Crystal  Space group  Method  Result
MgAu2Zn4  P42/mnm  r2SCAN  V$_{zz}$(Mg) 2.42 ×10²¹ V/m²; (V$_{xx}$ − V$_{yy}$)/V$_{zz}$ at the Mg site 0.18; absolute value of eQV_zz/h at the magnesium nucleus 11.6 MHz; highest Mg NQR frequency 3.47 MHz; V$_{zz}$(Zn) 4.58 ×10²¹ V/m²; (V$_{xx}$ − V$_{yy}$)/V$_{zz}$ at the Zn site 0.37
Tl5Br2Cl3  C2/m  r2SCAN+rVV10  V$_{zz}$(Br) -2.15 ×10²¹ V/m²; (V$_{xx}$ − V$_{yy}$)/V$_{zz}$ at the Br site 0.32; absolute value of eQV_zz/h at the bromine nucleus 16.0 MHz; highest Br NQR frequency 8.16 MHz